Formula	Theory	Remark	Result
melt-quenched amorphous Al$_{0.35}$Si$_{0.35}$B$_{0.18}$Mg$_{0.12}$O$_{1.61}$	r²SCAN+rVV10	a learned potential made the glass	density (d) 2.581 g/cm³; E 87.5 GPa; ⟨CN_cation⟩ 4.04; bond length averaged over all bonds 1.710 angstrom; formation energy per atom -2.96 eV per atom
melt-quenched amorphous antimony-tellurium (25 at.% Sb and 75 at.% Te)	a learned potential	-	mass per unit volume 6.076 g/cm³; number of atoms per unit volume 29.01 atoms/nm³; mean coordination number ⟨r⟩ 3.124
melt-quenched amorphous Ti$_{0.41}$Al$_{0.4}$Hf$_{0.19}$O$_{1.8}$	r²SCAN+rVV10	a learned potential made the glass	density (d) 4.884 g/cm³; E 144 GPa; ⟨CN_cation⟩ 5.43; bond length averaged over all bonds 1.934 angstrom; formation energy per atom -3.35 eV per atom
melt-quenched amorphous Co$_{0.6}$B$_{0.24}$P$_{0.16}$	r²SCAN	a learned potential made the glass	density (d) 7.470 g/cm³; mean coordination 11.0; bond length averaged over all bonds 2.341 angstrom; formation energy per atom -0.127 eV per atom
amorphous Si63B37 oxide	r²SCAN+rVV10	a learned potential made the glass	density (d) 2.085 g/cm³; ⟨CN_cation⟩ 3.62; bond length averaged over all bonds 1.541 angstrom; formation energy per atom -2.82 eV per atom
amorphous Sb23Ge15Se40Te22	r²SCAN+rVV10	a learned potential made the glass	density (d) 5.113 g/cm³; E 19.3 GPa; mean coordination 2.60; bond length averaged over all bonds 2.615 angstrom; formation energy per atom -0.122 eV per atom
melt-quenched amorphous Sn$_{0.58}$Ga$_{0.22}$Al$_{0.2}$O$_{1.79}$	r²SCAN+rVV10	a learned potential made the glass	density (d) 5.814 g/cm³; E 135 GPa; ⟨CN_cation⟩ 5.43; bond length averaged over all bonds 1.992 angstrom; formation energy per atom -2.05 eV per atom
amorphous Zn50In36W14 oxide	r²SCAN+rVV10	a learned potential made the glass	density (d) 6.358 g/cm³; E 87.6 GPa; ⟨CN_cation⟩ 4.87; bond length averaged over all bonds 2.037 angstrom; formation energy per atom -1.79 eV per atom
melt-quenched amorphous Zn$_{0.66}$Hf$_{0.25}$Al$_{0.09}$O$_{1.29}$	r²SCAN+rVV10	a learned potential made the glass	density (d) 6.651 g/cm³; E 108 GPa; ⟨CN_cation⟩ 4.70; bond length averaged over all bonds 2.007 angstrom; formation energy per atom -2.40 eV per atom
a-Fe$_{0.68}$Si$_{0.16}$Zr$_{0.16}$	r²SCAN	a learned potential made the glass	density (d) 6.967 g/cm³; mean coordination 12.3; bond length averaged over all bonds 2.680 angstrom; formation energy per atom -0.113 eV per atom
melt-quenched amorphous aluminum silicon yttrium hafnium oxynitride (Al$_{0.63}$Si$_{0.21}$Y$_{0.11}$Hf$_{0.05}$O$_{0.992}$N$_{0.425}$)	r²SCAN+rVV10	a learned potential made the glass	density (d) 3.662 g/cm³; E 144 GPa; ⟨CN_cation⟩ 4.47; bond length averaged over all bonds 1.889 angstrom; formation energy per atom -2.64 eV per atom
melt-quenched amorphous Ge$_{0.49}$Te$_{0.33}$Se$_{0.18}$	r²SCAN+rVV10	a learned potential made the glass	density (d) 5.272 g/cm³; E 29.6 GPa; mean coordination 3.01; bond length averaged over all bonds 2.634 angstrom; formation energy per atom 0.00218 eV per atom
a-Fe$_{0.79}$B$_{0.16}$Zr$_{0.05}$	r²SCAN	a learned potential made the glass	density (d) 7.362 g/cm³; bond length averaged over all bonds 2.520 angstrom; formation energy per atom 0.0304 eV per atom
melt-quenched amorphous Hf$_{0.51}$Ti$_{0.27}$Si$_{0.22}$O$_{x}$	r²SCAN+rVV10	a learned potential made the glass	density (d) 6.427 g/cm³; E 121 GPa; ⟨CN_cation⟩ 5.62; bond length averaged over all bonds 1.986 angstrom; formation energy per atom -3.42 eV per atom
melt-quenched amorphous Ta$_{0.68}$Ti$_{0.22}$Sc$_{0.1}$O$_{2.29}$	r²SCAN+rVV10	a learned potential made the glass	density (d) 6.882 g/cm³; E 110 GPa; ⟨CN_cation⟩ 5.82; bond length averaged over all bonds 1.981 angstrom; formation energy per atom -3.14 eV per atom
melt-quenched amorphous Ge$_{0.48}$Te$_{0.32}$Se$_{0.2}$	r²SCAN+rVV10	a learned potential made the glass	density (d) 5.235 g/cm³; E 28.9 GPa; mean coordination 2.98; bond length averaged over all bonds 2.638 angstrom; formation energy per atom -0.00666 eV per atom
melt-quenched amorphous S$_{0.51}$Si$_{0.24}$Ge$_{0.15}$Sb$_{0.1}$	r²SCAN+rVV10	a learned potential made the glass	density (d) 2.772 g/cm³; E 18.5 GPa; mean coordination 2.87; bond length averaged over all bonds 2.298 angstrom; formation energy per atom -0.385 eV per atom
melt-quenched amorphous As$_{0.4}$Te$_{0.39}$Se$_{0.21}$	r²SCAN+rVV10	a learned potential made the glass	density (d) 5.092 g/cm³; E 18.4 GPa; mean coordination 2.44; bond length averaged over all bonds 2.578 angstrom; formation energy per atom 0.0664 eV per atom
melt-quenched amorphous hafnium yttrium aluminum zirconium oxynitride (Hf$_{0.4}$Y$_{0.23}$Al$_{0.21}$Zr$_{0.16}$O$_{1.599}$N$_{0.12}$)	r²SCAN+rVV10	a learned potential made the glass	density (d) 6.836 g/cm³; E 143 GPa; ⟨CN_cation⟩ 6.00; bond length averaged over all bonds 2.123 angstrom; formation energy per atom -3.51 eV per atom
amorphous Sn67Zn26W7 oxide	r²SCAN+rVV10	a learned potential made the glass	density (d) 6.358 g/cm³; E 111 GPa; ⟨CN_cation⟩ 5.43; bond length averaged over all bonds 2.033 angstrom; formation energy per atom -1.76 eV per atom
melt-quenched amorphous Ge$_{0.29}$Se$_{0.27}$Sb$_{0.26}$Te$_{0.18}$	r²SCAN+rVV10	a learned potential made the glass	density (d) 5.352 g/cm³; E 25.3 GPa; mean coordination 2.94; bond length averaged over all bonds 2.657 angstrom; formation energy per atom -0.0312 eV per atom
melt-quenched amorphous Si$_{0.55}$Ca$_{0.2}$Zr$_{0.17}$B$_{0.08}$O$_{1.76}$	r²SCAN+rVV10	a learned potential made the glass	density (d) 2.944 g/cm³; E 65.7 GPa; ⟨CN_cation⟩ 4.60; bond length averaged over all bonds 1.902 angstrom; formation energy per atom -3.12 eV per atom
non-crystalline SiAlZrOxNy (Si:Al:Zr = 63:23:14, O:N = 68:32)	r²SCAN+rVV10	a learned potential made the glass	density (d) 3.183 g/cm³; E 137 GPa; ⟨CN_cation⟩ 4.33; bond length averaged over all bonds 1.797 angstrom; formation energy per atom -2.43 eV per atom
melt-quenched amorphous Ta$_{0.62}$Ba$_{0.38}$O$_{1.93}$	r²SCAN+rVV10	a learned potential made the glass	density (d) 6.795 g/cm³; E 58.5 GPa; ⟨CN_cation⟩ 6.38; bond length averaged over all bonds 2.344 angstrom; formation energy per atom -3.19 eV per atom